Computed values

| Crystal | Symmetry | Theory | Result |
|---|---|---|---|
| La6Cu2Zn | Immm | r2SCAN | formation energy per atom -0.12 eV/atom |
| CsTlY2S4 | P-6m2 | r2SCAN+SOC | VB spin splitting 0.00 meV; conduction-band spin splitting 580 meV |